Computed values

rVV10 run on C6H4S4 in P21/c finished: enthalpy of formation = 0.09 eV atom⁻¹